Computed values

Within HSE, Ta2W2Cu in I4/mmm is found to have a C33 of 287.2 GPa, a C44 of 97.58 GPa, a Voigt-Reuss-Hill Poisson ratio ν_VRH of 0.351, a polycrystalline longitudinal sound velocity of 4.574 km/s, an aggregate shear-wave velocity VS of 2.190 km/s and a Debye temperature from elastic constants of 291.0 K.
W2ZrS2Se4 in P3m1 was studied in r²SCAN+D3(BJ), where its near-Fermi-level density of states (DOS, window half-width ≈ 0.2 eV) equals 0.120 states/eV per atom.
Within GW (G0W0@r²SCAN), TlSe-type InGaTe₂ (+3% uniaxial strain along [100], other dimensions held) (remark: doubtful) is found to have a calculated bandgap energy of 0.55 eV.
Within r²SCAN, tetragonal WRu₄Ag₃ in I4/mmm is found to have a C33 of 249.5 GPa, a C44 of 113.3 GPa, a Voigt-Reuss-Hill Poisson ratio ν_VRH of 0.327, a polycrystalline longitudinal sound velocity of 5.014 km/s, an aggregate shear-wave velocity VS of 2.542 km/s and a Debye temperature from elastic constants of 343.2 K.
monoclinic AgAlSTe in Cc (P1 order with 67% unlike pairs) was studied in DFT-LDA (remark: doubtful: it includes the strain energy of another functional's geometry), where its ΔE relative to the I212121 configuration equals -14.19 meV/atom.
Within HSE, rhombohedral HfSeCl₂ in R3m is found to have a cell volume per atom of 20.2 Å3/atom.
Within evGW0@r²SCAN, orthorhombic strontium tin oxide in Imma (+3.6% uniaxial strain along [010], other dimensions held) is found to have a calculated bandgap energy of 3.50 eV. In the lab, unstrained SrSnO3 (perovskite, Pnma) shows an optical gap of 4.06 eV.
Within HSE, cubic Ag₇Al in Fm-3m is found to have a cell volume per atom of 17.3 Å3/atom.